Simulation summary

In the lab, Ru (P63/mmc) shows a bulk modulus of 320.8 GPa (298 K, isothermal). r²SCAN gives hcp Ru (P63/mmc) a bulk elastic modulus of 340 GPa.

r²SCAN+U gives alpha-Ni$_2$P$_2$O$_7$ a bulk elastic modulus of 138 GPa.

PBEsol predicts that Hf2ZrNi9 (P-3m1) has a bulk elastic modulus of 199 GPa.

r²SCAN predicts that Cr2 In1 Sn1 Ti4 (P-4m2) has a bulk elastic modulus of 103 GPa.

r²SCAN predicts that Hf4Ni5Sn4 (P-43m) has a bulk elastic modulus of 145 GPa.

Experimentally, Cr1 F3 (R-3c) has a bulk modulus of 29.2 GPa. r²SCAN+U gives Cr1 F3 (R-3c) a bulk elastic modulus of 45 GPa.

r²SCAN gives Ge1 Mn3 V2 (P6$_3$/mmc) a bulk elastic modulus of 67 GPa.

r²SCAN predicts that Cu1 Li1 Mn3 Se4 (P-42m) has a bulk elastic modulus of 49 GPa.

r²SCAN gives MoOs8Ir (Amm2) a bulk elastic modulus of 407 GPa.

r²SCAN+U gives O12 Re1 Ti5 (P2/c) a bulk elastic modulus of 193 GPa.

r²SCAN+U predicts that Cu1 Ge1 Li1 Mn1 O4 (I-4) has a bulk elastic modulus of 99 GPa.

r²SCAN gives In2 Ni1 Pd5 (I4mm) a bulk elastic modulus of 160 GPa.